Calculations on sodium cadmium antimonide (NaCdSb) [P4/nmm] with PET-OMAD-S (machine-learned potential) yield a ΔHf of -0.3 eV/atom.